Computed values

| Crystal | Symmetry | Functional | Remark | Energy of mixing ΔE_mix (reference states: K₃ScCl₆ and Rb₃ScCl₆, both in space group R3̄) [meV per atom] |
|---|---|---|---|---|
| KRb₂ScCl₆ | R3̄ | GGA-PBEsol | - | -8.840 |
| RbK2ScCl6 | R-3 | WC | doubtful: it includes the strain energy of another functional's geometry | 4.903 |